DFT results

revPBE predicts that ordered In₀.₅Ga₀.₅Sb₀.₅As₀.₅ in R3m, #160 (remark: doubtful: it includes the strain energy of another functional's geometry) has an enthalpy of formation of -0.21 eV per atom.
GGA-PBEsol predicts that ordered Zn₀.₅Cd₀.₅SiO₃ in Cm, #8 ((010) biaxial strain, ε = +1.5%) (remark: doubtful) has a directionally averaged hole effective mass (harmonic mean) of 0.822 mₑ.